## Sr3CdFe2O6 in C2/m
PBE results
min. Sr–1NN distance: 2.656 Å
longest Sr–X distance (X = first-shell neighbor): 2.736 Å

## zinc metastannate (ZnSnO₃) in C2/m, no. 12, +0.75% shear, axes [100] and [010]
MACE-MPA-0 (machine-learned potential) results
E(ε) − E(0): 0.145 meV per atom
shear stress σs: 0.486 GPa

## GeGa₂Te₄ in R3̄m, no. 166, uniaxial [0001] strain of +3%
r2SCAN+rVV10 results
density of states within about 0.2 eV of the Fermi energy: 0.330 states/eV per atom

## HfPbCSn in P3m1, no. 156
PBE results
average volume per atom: 22.1 Å3/atom

## zirconium ditelluride (ZrTe₂), two-dimensional structure
PBE results
remark: without LO-TO splitting
highest optical phonon frequency at Γ: 210 cm⁻¹

## MoSSe in P6̄m2, no. 187
PBE+D3(BJ) results
average volume per atom: 18.4 Å3/atom

## Y₂SiWO₈ in I4̄, no. 82
HSE06@PBE results
calculated lowest direct band-gap energy E_dir: 4.881 eV

## La₃CI₅ in P1̄, no. 2
PBEsol results
average volume per atom: 36.7 Å3/atom

## Li16EuAl12 in I-43m
PBE+U results
magnetic moment: 0.25 μB/atom

## HgCdSeTe in P4/mmm, no. 123
PBEsol results
density of states within about 0.2 eV of the Fermi energy: 0.373 states/eV per atom

## ordered Sn₀.₅Ge₀.₅O₂ in F4̄3m, no. 216
PBE0 results
calculated lowest direct band-gap energy E_dir: 4.086 eV

## ordered Ge₀.₇₅Si₀.₂₅ in P6₃mc, no. 186, -2.4% biaxial strain in (0001), no Poisson relaxation
Tersoff (force field) results
lowest zone-centre optic mode frequency (negative when imaginary): 76.14 cm⁻¹

## SnBi₂Se₄ (tin bismuth selenide) in Cccm, no. 66
PBEsol results
ΔHf: -0.31 eV per atom

## ordered Ga₀.₅Al₀.₅P in P3m1, no. 156, uniaxial [0001] strain of +1.6%
PBE results
remark: without LO-TO splitting
highest optical phonon frequency at Γ: 422 cm⁻¹

## W₂Mo₂S₇Se in P3m1, no. 156, -2% biaxial strain parallel to (0001)
GFN1-xTB (tight binding) results
remark: doubtful: it relaxed to a cell whose proportions differ from the given one's by over 8%
harmonic mean of the directional hole effective masses: 1.208 mₑ
E(ε) − E(0): 9.424 meV per atom
half-trace of the in-plane stress tensor (compression negative): -4.480 GPa

## Sn4S5Se3 in Cm
SevenNet-0 (machine-learned potential) results
bulk modulus K: 29 GPa